| Crystal | Space group | Case | Theory | Remark | E_vac − E_VBM [eV] |
|---|---|---|---|---|---|
| tantalum molybdenum rhenium sulfide (TaMoReS6) | Cm | freestanding sheet, 2 layers | DFT (LDA) | doubtful | 5.5 |
| TeAsCl | P3m1 | sheet, 1 layer | HSE06+D3(BJ) | doubtful | 5.7 |
| Ca2Au2PSb | P3m1 | (11-20) slab, 6.7 Å film | HSE12s | doubtful: this k-mesh is coarse for a metal | 4.6 |
| cesium actinium sulfide (CsAcS2) | R-3m | (11-20) slab, 6.6 Å film | r2SCAN+rVV10 | - | 3.9 |
| CdZn2SSe2 | I-4m2 | (100) slab, 10.0 Å film | r2SCAN+D4 | - | 5.9 |
| Gd2SCl4 | C2/c | (001) slab, 10.3 Å film | DFT-HSE06 | - | 8.3 |
| potassium chloride (KCl3) | P-1 | (001) slab, 7.6 Å film | mTASK | - | 7.6 |
| Sr2AlGeAs | P2_1/m | (010) slab, 12.8 Å film | DFT-HSE06 | - | 3.5 |
| KAt | Fm-3m | (001) slab, 14.4 Å film | DFT-r2SCAN | - | 5.7 |
| ordered NaCl0.8Br0.2 | C2/m | (010) slab, 4.0 Å film | TASK | - | 6.8 |
| InAlN2 | Pna21 | (010) surface, 13.3 Å film | HSEsol | - | 6.3 |
| magnesium mercury zinc sulfide (MgHgZn2S4) | R3m | (11-20) slab, 3.9 Å film | DFT-PBEsol | - | 6.2 |